Q: What does r2SCAN give for SnTa2O6 in C2/c (remark: without LO-TO splitting)?
A: The maximum zone-center phonon frequency (no LO-TO splitting) is 918 cm^-1.

Task: estimate the r2SCAN result for the (001) face of Co1 Hf1 Ta1 in P4/mbm (treated as non-magnetic).
Answer: E_surf 2.5 J m⁻²

Q: What does r²SCAN+rVV10 give for the (331) face of Po1 Sn1 in Fm-3m?
A: The E_surf is 0.4 J m⁻².

Q: What does r2SCAN give for B1 H2 N1 O1 in Pna21?
A: The ρ_calc is 2.31 g/cc, the formation energy with respect to competing phases is 19 meV atom⁻¹ and the E_coh per atom is 4.92 eV/atom.

Task: estimate the r2SCAN result for Gd2 O9 Si3 in P63/mcm.
Answer: ρ_calc 4.70 g/cc, formation energy with respect to competing phases 39 meV atom⁻¹ and E_coh per atom 6.72 eV/atom

Task: estimate the r²SCAN with the gap of HSE06, with independent particles result for B22P3S4 in P-3m1.
Answer: largest principal value of the long-wavelength refractive index n_∞ 2.57 and Wemple–DiDomenico oscillator energy 7.8 eV

Q: What does HSE06 give for Bi2 F9 O6 Y5 in Pc?
A: The calculated VBM–CBM gap is 4.9 eV.

Task: estimate the r2SCAN result for C2 Sc1 W1 in R-3m.
Answer: average volume per atom 11 Å3/atom